Relaxed structures from a DFT study of these cases:
- an inhibitor layer of butanethiol (bound by BuSH + OH* → C4H9S* + H2O) on hydroxylated monoclinic HfO2(-111), with 2.3 terminal OH and 2.3 bridging OH per nm²
- a full inhibitor layer of butanethiol (bound by BuSH + OH* → C4H9S* + H2O) on hydroxylated monoclinic HfO2(-111), with 2.3 terminal OH and 2.3 bridging OH per nm²

They can include metastable forms and reference structures, such as a clean host or a free molecule. Learned potentials proposed many of the starting structures, and made any amorphous part.

A slab (H12Hf36O78), relaxed in r2SCAN+rVV10 with the first 45 atoms held:
126
Lattice="11.8704 0 0 -4.9449 11.0328 0 0 0 32.5" pbc="T T F"
H 5.751 0.775 6.004
H 0.148 4.439 6
H 6.411 8.122 6.001
O 6.536 0.742 6.556
O 0.933 4.409 6.553
O 7.196 8.091 6.554
H 7.313 2.317 6.789
H 1.708 5.995 6.787
H -3.897 9.674 6.787
O 7.827 3.063 7.194
O 2.221 6.74 7.193
O -3.384 10.418 7.194
O 10.59 0.437 7.717
O 4.985 4.115 7.717
O -0.62 7.793 7.717
O 4.18 0.523 7.891
O -1.425 4.201 7.891
O 4.84 7.878 7.891
O 1.743 1.992 8.309
Hf 9.5 2.307 8.263
O 8.008 5.67 8.308
Hf 3.895 5.984 8.263
O 2.403 9.348 8.307
Hf -1.71 9.662 8.263
Hf 6.26 0.164 8.485
O 8.253 0.694 8.528
Hf 3.756 2.563 8.468
Hf 0.655 3.841 8.484
O 2.648 4.372 8.528
Hf -1.849 6.241 8.467
Hf 6.92 7.519 8.484
O -2.957 8.05 8.527
Hf 4.416 9.918 8.467
Hf 0.508 0.409 8.787
Hf 6.774 4.087 8.787
Hf 1.168 7.764 8.787
O 5.817 2.115 9.188
O 0.213 5.793 9.187
O 6.478 9.47 9.187
O -0.555 2.245 9.378
O 5.71 5.923 9.378
O 0.105 9.6 9.378
O 8.502 3.201 9.729
O 2.897 6.879 9.728
O -2.708 10.556 9.728
O 3.709 2.787 10.427
O -1.912 6.453 10.434
O 4.373 10.135 10.444
O 6.624 0.141 10.801
O 1.007 3.839 10.772
O 7.286 7.524 10.806
O 0.2 0.291 10.949
O 6.471 3.98 10.939
O 0.861 7.664 10.946
Hf 5.498 1.975 11.291
Hf -0.112 5.655 11.281
Hf 6.154 9.336 11.299
Hf -0.269 2.285 11.537
Hf 5.998 5.965 11.546
O 4.221 0.416 11.554
O -1.389 4.084 11.585
O 4.881 7.77 11.569
Hf 0.377 9.643 11.596
O 9.635 1.657 11.714
O 4.037 5.372 11.709
O -1.601 9.036 11.694
Hf -2.689 10.872 11.736
Hf 8.512 3.479 11.755
Hf 2.902 7.188 11.758
Hf 8.354 0.101 12.006
Hf 2.76 3.814 11.964
Hf -2.849 7.469 12.009
O 1.769 1.828 12.311
O 8.025 5.455 12.356
O 2.417 9.155 12.373
O 7.231 1.943 12.511
O 1.63 5.642 12.491
O -3.971 9.322 12.576
O 4.547 2.987 12.834
O -1.077 6.639 12.835
O 5.194 10.246 12.901
O -0.261 2.591 13.558
O 6.031 6.35 13.583
O 0.368 9.943 13.621
O -2.33 10.96 13.835
O 8.817 3.507 13.923
O 3.222 7.218 13.918
O 2.447 3.698 14.052
O -3.222 7.318 14.112
O 3.089 11.025 14.103
Hf 1.501 1.73 14.459
Hf 7.764 5.349 14.493
Hf 2.091 9.06 14.52
Hf -3.515 9.391 14.739
O 0.242 0.151 14.805
O 5.566 1.393 14.828
Hf 7.563 1.912 14.82
Hf 4.505 3.229 14.792
O 0.02 5.037 14.762
Hf 2.006 5.62 14.804
Hf -1.099 6.835 14.788
Hf 5.179 10.583 14.846
O 6.508 3.78 14.942
Hf -1.249 3.449 15.045
O 0.917 7.433 14.996
Hf 5.019 7.168 15.066
O -1.501 8.795 15.169
O 6.42 8.809 15.209
Hf -0.711 10.832 15.196
O 9.685 1.55 15.425
O 4.089 5.298 15.41
O 3.94 9.014 15.543
O 3.251 1.77 15.568
O -2.345 5.306 15.586
O 0.437 2.677 16.099
O 6.658 6.254 16.143
O 1.054 10.055 16.143
O -2.595 10.428 16.44
H 0.957 3.427 16.492
H 1.568 10.794 16.55
O 1.744 4.982 16.721
H 7.174 6.835 16.709
O 7.331 1.37 16.761
H 1.92 0.153 16.854
H 8.139 1.332 17.281
H 2.537 4.942 17.26

A slab (C16H44Hf36O74S4), relaxed in r2SCAN+rVV10 with the first 45 atoms held:
174
Lattice="11.8704 0 0 -4.9449 11.0328 0 0 0 32.5" pbc="T T F"
H 5.751 0.775 6.004
H 0.148 4.439 6
H 6.411 8.122 6.001
O 6.536 0.742 6.556
O 0.933 4.409 6.553
O 7.196 8.091 6.554
H 7.313 2.317 6.789
H 1.708 5.995 6.787
H -3.897 9.674 6.787
O 7.827 3.063 7.194
O 2.221 6.74 7.193
O -3.384 10.418 7.194
O 10.59 0.437 7.717
O 4.985 4.115 7.717
O -0.62 7.793 7.717
O 4.18 0.523 7.891
O -1.425 4.201 7.891
O 4.84 7.878 7.891
O 1.743 1.992 8.309
Hf 9.5 2.307 8.263
O 8.008 5.67 8.308
Hf 3.895 5.984 8.263
O 2.403 9.348 8.307
Hf -1.71 9.662 8.263
Hf 6.26 0.164 8.485
O 8.253 0.694 8.528
Hf 3.756 2.563 8.468
Hf 0.655 3.841 8.484
O 2.648 4.372 8.528
Hf -1.849 6.241 8.467
Hf 6.92 7.519 8.484
O -2.957 8.05 8.527
Hf 4.416 9.918 8.467
Hf 0.508 0.409 8.787
Hf 6.774 4.087 8.787
Hf 1.168 7.764 8.787
O 5.817 2.115 9.188
O 0.213 5.793 9.187
O 6.478 9.47 9.187
O -0.555 2.245 9.378
O 5.71 5.923 9.378
O 0.105 9.6 9.378
O 8.502 3.201 9.729
O 2.897 6.879 9.728
O -2.708 10.556 9.728
O 3.713 2.783 10.435
O -1.899 6.466 10.426
O 4.368 10.143 10.44
O 6.627 0.159 10.82
O 1.018 3.837 10.783
O 7.282 7.524 10.786
O 6.465 3.97 10.945
O 0.862 7.665 10.949
O 0.198 0.3 10.951
Hf 5.498 1.98 11.297
Hf -0.103 5.653 11.276
Hf 6.152 9.334 11.286
O -1.391 4.09 11.537
Hf 5.996 5.966 11.539
O 4.874 7.762 11.544
O 4.222 0.413 11.564
Hf -0.278 2.296 11.577
Hf 0.385 9.654 11.616
O 9.63 1.663 11.722
Hf 8.524 3.5 11.741
O 4.035 5.352 11.718
Hf 2.904 7.173 11.747
O -1.579 9.043 11.726
Hf -2.694 10.875 11.74
Hf 8.367 0.098 12.017
Hf 2.755 3.797 11.986
Hf -2.846 7.473 11.977
O 1.761 1.821 12.326
O 8.031 5.479 12.313
O 2.421 9.145 12.354
O 7.245 1.958 12.549
O 1.623 5.636 12.509
O -3.97 9.325 12.526
O -1.072 6.615 12.828
O 4.526 2.916 12.869
O 5.178 10.223 12.884
O -0.259 2.669 13.587
O 6.04 6.363 13.558
O 0.425 10.018 13.666
O 8.863 3.584 13.877
O 3.228 7.205 13.897
O -2.357 10.953 13.871
O 2.432 3.704 14.076
O -3.207 7.344 14.062
O 3.057 10.995 14.12
Hf 1.454 1.733 14.459
Hf 7.775 5.381 14.455
Hf 2.161 9.035 14.485
Hf 7.644 1.983 14.732
Hf -3.534 9.361 14.706
O 0.244 0.12 14.787
Hf 4.51 3.241 14.822
O 6.503 3.812 14.779
Hf 2.009 5.631 14.796
Hf -1.088 6.877 14.769
Hf 5.193 10.535 14.836
O 0.037 5.066 14.915
O 0.924 7.464 14.949
O 5.69 1.42 15.054
O 9.727 1.48 15.131
Hf 5.027 7.147 15.061
O 6.423 8.74 15.093
Hf -1.326 3.493 15.163
O -1.497 8.846 15.159
Hf -0.701 10.904 15.189
O 4.099 5.258 15.351
O 3.248 1.747 15.529
O 3.971 8.952 15.529
O -2.348 5.411 15.553
O 0.41 2.65 16.109
O 6.67 6.256 16.132
H 0.993 3.301 16.562
H 7.196 6.873 16.654
S 1.217 10.167 16.748
S 8.573 2.698 17.053
S -2.648 10.101 17.069
H 6.156 9.844 17.183
H 5.538 3.175 17.276
S 2.07 5.206 17.309
H -0.354 5.35 17.34
H 10.638 0.527 17.412
H -0.156 8.327 17.443
H 1.187 1.175 17.511
H 7.373 4.715 17.698
C 0.699 8.842 17.89
C 5.902 10.611 17.929
H 1.525 8.132 17.985
C 1.439 0.304 18.113
C 7.455 3.703 18.093
C 0.43 5.343 18.105
H 3.803 10.048 18.054
C 6.088 3.046 18.221
H 6.212 1.964 18.344
H 3.355 2.824 18.638
H 0.118 3.264 18.599
H 0.387 6.307 18.61
C 4.668 10.172 18.708
H 2.183 0.612 18.85
C -4.748 10.814 18.824
H -0.431 10.242 19.037
H 7.925 3.753 19.078
C 0.151 4.233 19.11
H -1.938 4.718 19.091
H 4.999 4.653 19.161
H 4.847 9.222 19.219
C 0.309 9.457 19.225
H 7.354 9.878 19.345
C 5.242 3.603 19.358
C 3.963 2.799 19.545
H 4.407 10.916 19.464
H -0.069 0.511 19.599
H -1.117 7.928 19.705
H 1.182 9.945 19.672
H 4.198 1.755 19.772
H 0.972 4.176 19.831
C -1.172 4.468 19.833
H 10.048 2.412 19.974
C -0.282 8.441 20.196
H 5.833 3.582 20.28
H 3.354 3.195 20.36
H 0.465 7.673 20.43
H -1.079 5.343 20.485
C 10.251 3.256 20.638
H 9.343 3.462 21.209
H -0.846 2.948 21.347
H -1.531 9.848 21.266
C -0.77 9.095 21.481
H 0.049 9.593 22.004
H -1.207 8.363 22.163
